Simulation summary

Compound, Space group, Theory, Net magnetic moment [μB per atom]
TlInS, P31m, vdW-DF3-opt2, 0.00
Sr3Ni6Zn2Ge, P-3m1, DFT (r2SCAN), 0.00